Simulation summary

With PET-MAD-S 1.6 (machine-learned potential), we obtain for trigonal ordered In0.25Al0.75N [P3m1] ([0001] axis strained uniaxially by +3%) a strain energy per atom of 10.34 meV/atom and a tension-positive uniaxial stress of 9.586 GPa.

Calculations on rhombohedral CsKLiP [R3m] with hybrid DFT (HSE06) (remark: doubtful: two programs disagree under PBEsol) yield a lattice constant c of 23.69 angstrom.